Formula & Space group & Case & Functional & Effective mass of electrons [mₑ] \\
\hline
Zn2SiO4-V & Imma & -1.2% biaxial strain in the (100) plane & DFT-r2SCAN & 0.33 \\